{"formula": "CdRuP2", "sg": "R3m", "xc": "vdW-DF", "mean Fermi velocity [10⁵ m/s]": 3.333}
{"formula": "In2YAlN4", "sg": "Ama2", "xc": "r2SCAN meta-GGA", "formation energy [eV per atom]": -0.84}
{"formula": "CaSnO2", "sg": "P4mm", "xc": "PBE+D3(BJ)", "remark": "doubtful: the cell is unstable against strain in DFT", "elastic constant C11 [GPa]": 72.27, "elastic constant C12 [GPa]": 80.91, "elastic constant C13 [GPa]": 25.43, "elastic constant C33 [GPa]": 24.08, "elastic constant C44 [GPa]": 8.65}
{"formula": "Sr2ZrRuO6", "sg": "I4/m", "xc": "DFT (PBEsol)", "formation energy [eV per atom]": -2.65}
{"formula": "In5BN3P3", "sg": "Cm", "xc": "DFT (PBEsol)", "formation energy [eV per atom]": 0.17}
{"formula": "ScNbO4", "sg": "P-4m2", "xc": "DFT-LDA", "lowest optical phonon at the zone centre (negative if imaginary) [cm⁻¹]": -129.5, "mean electronic relative permittivity": 6.892}
{"formula": "InSbTe3", "sg": "Cm", "xc": "DFT (PBEsol)", "shortest distance from In to its first shell of neighbours [Å]": 2.795, "longest distance from In to its first shell of neighbours [Å]": 2.858}
{"formula": "Ca2RuSnO6", "sg": "I4/m", "xc": "SevenNet-0 (machine-learned potential)", "remark": "without LO-TO splitting", "highest zone-center phonon [cm⁻¹]": 733}
{"formula": "SrEuCuO4", "sg": "I4mm", "xc": "MACE-MPA-0 (machine-learned potential)", "remark": "without LO-TO splitting", "highest zone-center phonon [cm⁻¹]": 553}
{"formula": "ScAlN2", "sg": "Pna21", "case": "under biaxial strain of -1.5% in the (100) plane", "xc": "DFT (PBEsol)", "remark": "doubtful", "electron effective mass [electron masses]": 1.03}
{"formula": "Ag3Bi2", "sg": "P-3m1", "xc": "PET-OMAD-S (machine-learned potential)", "remark": "without LO-TO splitting", "highest zone-center phonon [cm⁻¹]": 142}
{"formula": "LiZnF3", "sg": "Cmcm", "case": "at p = 8 GPa", "xc": "PBE0@PBE", "calculated smallest direct gap [eV]": 8.238}